DFT results

Ta solute at the Σ3 (112)[11̄0] STGB in fcc Rh, substituting for Rh 0.5 Å from the boundary plane, one solute atom per 0.71 nm² by r2SCAN (remark: this method missed its lab check) -> segregation energy from a substitutional site in bulk Rh (negative if bound) 0.20 eV
Al segregant at the coincidence interface between Rh(111) and β-Si₃N₄(0001), one solute atom per 1.56 nm², matched at 25:3 surface cells, rotated by 30°, Si3N4 strained by 2% and 2% by r2SCAN (remark: not checked against measurements; an idealized interface, with no sites tried inside the Si3N4) -> segregation energy from a substitutional site in bulk Rh (negative if bound) (most stable site) -0.40 eV